Simulation summary

We ran DFT (r2SCAN) on Rh2Pt9Cu (P4/mmm) and found that its plasma energy ħω_p is 4.85 eV, its r.m.s. Fermi speed is 3.21 ×10⁵ m/s, its ρ<sub>0λ</sub> product is 7.78 ×10⁻¹⁶ Ω m², its plasma frequency along the direction where it is lowest is 4.19 eV, its largest principal plasma frequency is 5.15 eV and its electrical resistivity times electron mean free path (ρ·λ) for transport along the best axis is 6.75 ×10⁻¹⁶ Ω m².
When ScCuP2 (P4/nmm) is calculated with DFT (r2SCAN), the plasma energy ħω_p is 5.15 eV, the r.m.s. Fermi speed is 9.14 ×10⁵ m/s, the ρ<sub>0λ</sub> product is 18.6 ×10⁻¹⁶ Ω m², the plasma frequency along the direction where it is lowest is 1.55 eV, the largest principal plasma frequency is 6.22 eV and the electrical resistivity times electron mean free path (ρ·λ) for transport along the best axis is 12.9 ×10⁻¹⁶ Ω m².
When monoclinic intermetallic Ba<sub>3</sub>Au<sub>2</sub>Sn<sub>4</sub> (C2/m, monoclinic) is calculated with DFT (r2SCAN), the plasma energy ħω_p is 2.18 eV, the r.m.s. Fermi speed is 3.39 ×10⁵ m/s, the ρ<sub>0λ</sub> product is 38.6 ×10⁻¹⁶ Ω m², the plasma frequency along the direction where it is lowest is 1.25 eV, the largest principal plasma frequency is 2.85 eV and the electrical resistivity times electron mean free path (ρ·λ) for transport along the best axis is 24.0 ×10⁻¹⁶ Ω m².
We ran DFT (r2SCAN) on tetragonal scandium titanium arsenide ScTiAs (I4/mmm, tetragonal) and found that its plasma energy ħω_p is 2.00 eV, its r.m.s. Fermi speed is 2.32 ×10⁵ m/s, its ρ<sub>0λ</sub> product is 30.3 ×10⁻¹⁶ Ω m², its plasma frequency along the direction where it is lowest is 1.90 eV, its largest principal plasma frequency is 2.05 eV and its electrical resistivity times electron mean free path (ρ·λ) for transport along the best axis is 29.7 ×10⁻¹⁶ Ω m².
We ran DFT (r2SCAN) on MgRh2Ga2 (P4/mbm) and found that its plasma energy ħω_p is 4.97 eV, its r.m.s. Fermi speed is 7.36 ×10⁵ m/s, its ρ<sub>0λ</sub> product is 15.1 ×10⁻¹⁶ Ω m², its plasma frequency along the direction where it is lowest is 4.76 eV, its largest principal plasma frequency is 5.07 eV and its electrical resistivity times electron mean free path (ρ·λ) for transport along the best axis is 14.9 ×10⁻¹⁶ Ω m².
When orthorhombic Sc<sub>2</sub>SbO (Pmmn, orthorhombic) is calculated with DFT (r2SCAN), the plasma energy ħω_p is 3.39 eV, the r.m.s. Fermi speed is 4.43 ×10⁵ m/s, the ρ<sub>0λ</sub> product is 19.8 ×10⁻¹⁶ Ω m², the plasma frequency along the direction where it is lowest is 0.89 eV, the largest principal plasma frequency is 4.19 eV and the electrical resistivity times electron mean free path (ρ·λ) for transport along the best axis is 12.8 ×10⁻¹⁶ Ω m².
We ran DFT (r2SCAN) on tetragonal lanthanum aluminum germanide (I4<sub>1</sub>md, tetragonal) and found that its plasma energy ħω_p is 1.34 eV, its r.m.s. Fermi speed is 4.02 ×10⁵ m/s, its ρ<sub>0λ</sub> product is 120 ×10⁻¹⁶ Ω m², its plasma frequency along the direction where it is lowest is 1.15 eV, its largest principal plasma frequency is 1.43 eV and its electrical resistivity times electron mean free path (ρ·λ) for transport along the best axis is 108 ×10⁻¹⁶ Ω m².
When orthorhombic intermetallic VCoPt (Cmcm, orthorhombic) is calculated with DFT (r2SCAN), the plasma energy ħω_p is 3.41 eV, the r.m.s. Fermi speed is 2.58 ×10⁵ m/s, the ρ<sub>0λ</sub> product is 12.0 ×10⁻¹⁶ Ω m², the plasma frequency along the direction where it is lowest is 1.81 eV, the largest principal plasma frequency is 4.46 eV and the electrical resistivity times electron mean free path (ρ·λ) for transport along the best axis is 7.33 ×10⁻¹⁶ Ω m².